Task: estimate the LAK with a full core hole on r2SCAN geometries result for an O atom (neighbours Zn at 2.04 Å (which has 4 O), In at 2.14 Å (6 O), In at 2.15 Å (5 O), In at 2.17 Å (5 O)) in amorphous In-Zn mixed oxide with a molar In-to-Zn ratio of 2:1 (melt-quench model no. 5, without defects, 1 eV smearing, energy calibration from the experimental ZnO peak position) (remark: not checked against measurements; a learned potential made the glass).
Answer: peak cross-section of the O K-edge absorption (1st of 3 peaks) 0.82 Mb, peak cross-section of the O K-edge absorption (2nd of 3 peaks) 0.75 Mb and peak cross-section of the O K-edge absorption (3rd of 3 peaks) 0.75 Mb